r2SCAN meta-GGA predicts that ErZrSbO5 [P2/c] (remark: 4f moments left out) has a net magnetic moment μ of 0.00 μB/atom.

r2SCAN+rVV10 gives AuAl2TiS5 [Pc] a net magnetic moment μ of 0.01 μB/atom.

r2SCAN+U predicts that O4SiV2 [Pmma, #51] has a net magnetic moment μ of 0.00 μB/atom.

r2SCAN meta-GGA gives C9Mo6Re2W [P321, #150] a net magnetic moment μ of 0.00 μB/atom.

r2SCAN+U gives α-MnO4S a net magnetic moment μ of 0.00 μB/atom.

r2SCAN meta-GGA predicts that Hf3WN6 [I212121] has a net magnetic moment μ of 0.00 μB/atom.

r2SCAN meta-GGA predicts that AlO5ScTi [P4/nmm, #129] has a net magnetic moment μ of 0.00 μB/atom.

r2SCAN+U predicts that ordered Sr0.5Ca2.5MnAsF5 [R-3m, #166] has a net magnetic moment μ of 0.00 μB/atom.

r2SCAN+rVV10 predicts that CoGa2Te6V [P-3m1, #164] has a net magnetic moment μ of 0.00 μB/atom.

HSEsol gives AgF4Tl [R-3m, #166] a net magnetic moment μ of 0.00 μB/atom.

r2SCAN meta-GGA predicts that BiLaSiV3 [Amm2, #38] (remark: the magnetic order is undecided) has a net magnetic moment μ of 0.13 μB/atom.

r2SCAN+rVV10 gives NiS6Sb2Sn [C2/m, #12] a net magnetic moment μ of 0.00 μB/atom.

r2SCAN+rVV10 gives HfRu2Se6 [C2/m, #12] a net magnetic moment μ of 0.00 μB/atom.

r2SCAN+rVV10 predicts that Cu2Pd3Te4 [P4mm] has a net magnetic moment μ of 0.00 μB/atom.

r2SCAN meta-GGA gives Ba2RuO6 [Cm] a net magnetic moment μ of 0.34 μB/atom.

r2SCAN+U predicts that CsFeMoO5 [Pnma] has a net magnetic moment μ of 0.00 μB/atom.